Simulation summary

compound & space group & system & functional & calculated bandgap [eV] \\
\hline
Ti2NbV3N6 & R3, #146 & - & DFT-HSE06 & 0.00 \\
rock-salt ZrC & Fm-3m, #225 & +1% uniaxial strain along [111] & DFT-HSE06 & 0.00 \\
In4Al2AsPSb4 & C2 & at 2 GPa & TASK & 1.03 \\
Lu2Si2Se7 & C2/m, #12 & - & DFT-HSE06 & 1.34 \\